r²SCAN+rVV10 run on indium and lanthanum co-doped AlN, hexagonal BN-like polymorph with planarity enforced, 4.17% and 4.17% of cation sites respectively, fully relaxed, single Al44In2La2N48 SQS finished: cell volume normalized per cation site = 20.77 Å3, c/a = 1.280
r²SCAN+rVV10 run on polar orthorhombic (Pca21) HfO2 with Al on 6.25% of the cation sites and Ta on 6.25% of the cation sites, film orientation (001), -2% biaxial strain, single quasi-random Hf28Al2Ta2O64 supercell, lowest unconstrained path located for switching 32 formula units finished: cell volume per cation at the saddle point = 31.96 Å3, calculated bandgap energy (at the transition state) = 4.2 eV
r²SCAN+rVV10 run on polar Pca2₁ phase of HfO2 with 6.25 cat.% La and compensating vacancies on 1.56% of O sites, coherent with the (111) plane of the polar phase at +2% biaxial strain, in its own most stable orientation, one SQS supercell (Hf30La2O63) finished: cell volume normalized per cation site = 34.55 Å3, average in-plane stress (positive = tensile, negative = compressive) = 6.4 GPa
r²SCAN+rVV10 run on ZnO (wurtzite), Be content 25% of cation sites, (0001) thin film, in-plane biaxial strain +2%, one Zn36Be12O48 quasirandom supercell, homogeneous ferroelectric switching along the path through the planar h-BN-like configuration finished: cell volume per cation at the saddle point = 20.58 Å3, c/a (TS) = 1.520, calculated bandgap energy (at the transition state) = 2.2 eV
r²SCAN+rVV10 run on antipolar orthorhombic (Pbca) HfO2 with La on 9.38% of the cation sites and V on 9.38% of the cation sites, stress-free, one quasi-random Hf26La3V3O64 cell finished: cell volume normalized per cation site = 33.51 Å3